Computed values

tetragonal Pt$_4$NiCd (No. 123) by LDA (remark: doubtful: differences from other cells or methods may come from unequal k-meshes, smearings or other settings) → magnetocrystalline anisotropy (positive for an easy axis) 0.002 meV/atom, magnetocrystalline anisotropy per volume (positive for an easy axis) 0.019 MJ/m³
rhombohedral Au$_3$AgPb$_4$ (No. 160) by SevenNet-l3i5 (machine-learned potential) → volume 25.4 Å³/atom
monoclinic SnPtS$_2$Te$_2$ (No. 10), (001) biaxial strain, ε = +2.4% by rev-vdW-DF2 → volume 25.8 Å³/atom
NbGe2 (I4/mmm), -1.5% biaxial strain in the (001) plane by HISS → density of states within about 0.2 eV of the Fermi level 0.226 states/eV per atom, mean Fermi velocity 9.057 10⁵ m/s, energy relative to the unstrained cell 8.994 meV/atom, mean in-plane stress, positive in tension -5.874 GPa
Fe2Te3O12 (P21/c) by PBEsol (remark: not the ground state) → hole mass (harmonic mean over directions) 1.616 m_e, shear modulus (Hill average) 20.67 GPa, Young's modulus (Hill average) 50.71 GPa, largest spin moment on one atom 3.833 μB, Poisson's ratio (Hill average) 0.227, longitudinal speed of sound in a polycrystal 3.639 km/s
monoclinic Sc$_2$Au$_2$Zn$_3$ (No. 12) by PET-MAD-S 1.6 (machine-learned potential) → formation energy -0.58 eV/atom
tetragonal TaMo$_8$ (No. 139), (100) biaxial strain, ε = +1% by r2SCAN → theoretical band gap 0.00 eV
cubic AgBC$_4$As$_4$ (No. 215) by GW (G₀W₀@HSE06) → theoretical band gap 4.95 eV
trigonal SrLaPt$_2$P$_2$ (No. 164), +2% biaxial strain in (0001), no Poisson relaxation by r2SCAN (remark: doubtful) → energy relative to the unstrained cell 15.82 meV/atom
monoclinic Sn$_2$GeSe$_3$ (No. 12), ordered C2/m structure by r2SCAN → energy relative to the Immm order -3.625 meV/atom
hexagonal Cu$_2$Ag (No. 194) by PBEsol → volume 13.5 Å³/atom
tetragonal Ag$_2$Zn$_5$Al (No. 139), input structure in space group I4mm by r²SCAN-L → theoretical band gap 0.00 eV